First-principles data

Compound; Case; Method; Remark; Result
hydroxylated monoclinic HfO₂ (1̄11) facet with 2.3 terminal OH and 2.3 μ-OH groups per nm²; "C atom (bonded to 3 H and Si; one of 3 alike) of intact adsorbed SiMe3(OEt), 0.76 nm⁻² coverage"; r2SCAN+rVV10; -; "smallest bond length d(C–H) 1.09 Å; maximum C–H bond length 1.10 Å; length of the C–Si bond 1.86 Å; z coordinate relative to the highest non-hydrogen atom of the slab without adsorbate 1.2 Å"
(2×2)-O_fcc/Ir(111) at θ_O = 0.25; "C atom (in C6H15O3Si; bonded to 2 H, O and C; C-O 1.45 Å, C-C 1.51 Å) of reacted Si(OEt)4 (split into C6H15O3Si (on Ir and O) and C2H5O (on Ir)), 0.98 nm⁻² coverage"; r2SCAN+rVV10; other products may be lower; "smallest bond length d(C–H) 1.09 Å; maximum C–H bond length 1.10 Å; z coordinate relative to the highest non-hydrogen atom of the slab without adsorbate 1.8 Å"